Calculated properties

C2H4N8O6 (P-1) | r²SCAN+rVV10 | shear modulus: 6.4 GPa | Young's modulus: 16.9 GPa | Poisson ratio: 0.33 | density: 1.91 g/cm³ | hydrostatic bulk modulus: 14.9 GPa | universal anisotropy index: 2.5
Al2FeIr (I4/mmm, #139) | r2SCAN | shear modulus: 121 GPa | Young's modulus: 302 GPa | Poisson ratio: 0.25 | density: 9.80 g/cm³ | hydrostatic bulk modulus: 199 GPa | universal anisotropy index: 0.33